PET-OMAD-S (machine-learned potential) predicts that Mo2Si5C7 [R3m] (+1% biaxial strain in the (0001) plane) has a volume of 11.1 Å³ per atom. DFT (PBE) predicts that La2YAl3O9 [Cmmm] has a volume of 10.8 Å³ per atom.